Computed values

At the G0W0@ωB97X-D3(BJ)//ωB97X-D3(BJ) level, gaseous Ru(CO)2(CNMe) (name: dicarbonyl(methyl isocyanide)ruthenium) (remark: not checked against measurements) shows a negative of the energy of occupied level 7 relative to vacuum, counted from the highest, degenerate levels grouped of 14.3 eV, a negative of the energy of occupied level 8 relative to vacuum, counted from the highest, degenerate levels grouped of 14.6 eV, a negative of the energy of occupied level 9 relative to vacuum, counted from the highest, degenerate levels grouped of 15.1 eV, a negative of the energy of occupied level 10 relative to vacuum, counted from the highest, degenerate levels grouped of 15.3 eV, a negative of the energy of occupied level 11 relative to vacuum, counted from the highest, degenerate levels grouped of 17.0 eV and a negative of the energy of occupied level 12 relative to vacuum, counted from the highest, degenerate levels grouped of 17.6 eV. According to DD-RSH-CAM, a Clᵢ center in tetragonal lead(II) titanate in P4mm (remark: the guest may have taken a host atom's site) has a closest chlorine–titanium distance, charge state +3 of 2.45 angstrom. At the DD-RSH-CAM level, a Ta_{Si} center in silicon carbodiimide nitride in Aea2 shows a closest tantalum–nitrogen distance, charge state +1 of 1.89 angstrom, a Ta off-site displacement, q = +1 of 0.12 angstrom, a closest tantalum–nitrogen distance, charge state 0 of 1.96 angstrom, a Ta off-site displacement, q = 0 of 0.23 angstrom, a closest tantalum–nitrogen distance, charge state -2 of 1.84 angstrom and a Ta off-site displacement, q = -2 of 0.40 angstrom. According to r2SCAN+rVV10, a surface O atom (bonded to Zn, and to Sn of the adsorbate; 0.5 Å above the adsorbate-free surface's top heavy atom) beside the adsorbed product of the step O-H* + SnBr4 → O-SnBr3* + HBr on hydroxylated wurtzite ZnO(0001) with a bridging OH density of 5.6 × 10¹⁴ cm⁻² (0.92 nm⁻² coverage) (remark: the slab has an unscreened polarization field; the product may have lower forms) has a d(O–Zn) of 1.92 angstrom and an O(surface)-Sn(adsorbate) bond distance of 1.90 angstrom.